Simulation summary

- CH$_{3}$C* → CH$_{3}$* + C* on Mo(321): harmonic transition-state theory on optB88-vdW//rev-vdW-DF2 (remark: the same calculation in rev-vdW-DF2 missed its lab check on barriers) log10(k$_{1}$/s⁻¹), forward step, T = 200 °C 2.4, log10(k$_{1}$/s⁻¹), forward step, T = 300 °C 4.4, log10(k$_{1}$/s⁻¹), forward step, T = 400 °C 5.8, log10 of the reverse reaction rate per site in s⁻¹ at unit coverages and 300 °C 0.9
- reaction Ru(EtCp)2* + H* → Ru(EtCp)* + EtCpH* on Ru(0001), EtCpH: 1-ethylcyclopentadiene: harmonic transition-state theory on r²SCAN+rVV10//rev-vdW-DF2 (remark: the same calculation in rev-vdW-DF2 missed its lab check on barriers; the path may rise further; only an estimate, as no saddle converged) log10 of the forward rate constant in s⁻¹ at 200 °C, per site at unit coverages -3.0, log10 of the forward rate constant in s⁻¹ at 300 °C, per site at unit coverages -0.3, log10 of the forward rate constant in s⁻¹ at 400 °C, per site at unit coverages 1.7, log10 of the reverse reaction rate per site in s⁻¹ at unit coverages and 300 °C -14.1